[PBEsol ΔSCF on r2SCAN+rVV10 geometries] a-SiO2 with OH coverage of 4.1 nm⁻², surface O atom (bonded to Si, and to Zr of the adsorbate; 0.5 Å below the adsorbate-free surface's top heavy atom; one of 3 alike) beside the adsorbed product of the step O-H* + (O)2ZrCl2* → (O)3ZrCl* + HCl (earlier: ZrCl4 binds at O-H and loses Cl as HCl, then the grafted group loses Cl as HCl to another O-H), coverage 0.69 per nm² (remark: its lab check passed, but had no case like this; one small patch, and a learned potential made the glass; the surface is metastable, as it has a lower form; the product may have lower forms): oxygen 1s ionisation energy referred to the adsorbate-free surface's vacuum level after calibration against a single measured line = 537.32 eV, binding energy offset of the oxygen 1s photoemission peak from the substrate's own peak = -0.84 eV
[PBEsol ΔSCF on r2SCAN+rVV10 geometries] OH-terminated m-ZrO2(-111) (4.5 bridging OH nm⁻²), surface O atom (bonded to 3 Zr, and to Si of the adsorbate; 0.8 Å below the adsorbate-free surface's top heavy atom) beside reacted SiHCl3 (split into Cl2HSi (on O and Zr) and Cl (on Zr)), coverage 0.75 per nm² (remark: its lab check passed, but had no case like this; other products may be lower): oxygen 1s ionisation energy referred to the adsorbate-free surface's vacuum level after calibration against a single measured line = 535.45 eV, binding energy offset of the oxygen 1s photoemission peak from the substrate's own peak = 0.62 eV
[r2SCAN ΔSCF on HSE06 geometries] SiO2/4H-SiC structure with polar interfaces, mean line of the regular O atoms inside the amorphous SiO2 in a stack (remark: one small model of the interface): O 1s core-level binding energy referenced to the VBM of 4H-SiC and calibrated against one experimental peak = 531.24 eV
[r2SCAN ΔSCF on r2SCAN+rVV10 geometries] bare, unpassivated (0001) surface of the α polymorph of Al2O3, surface O atom (bonded to 2 Al, and to Mo of the adsorbate; 0.1 Å below the adsorbate-free surface's top heavy atom) beside the adsorbed product of the step MoF6 → MoF5* + F*, coverage 0.73 per nm² (remark: its lab check passed, but had no case like this; the product may have lower forms; less sure, as electrons probably drifted into a level that the hole pulls down): oxygen 1s ionisation energy referred to the adsorbate-free surface's vacuum level after calibration against a single measured line = 536.31 eV, binding energy offset of the oxygen 1s photoemission peak from the substrate's own peak = 0.97 eV, final-state relaxation term in BE(O 1s) − BE(substrate O 1s) = -1.29 eV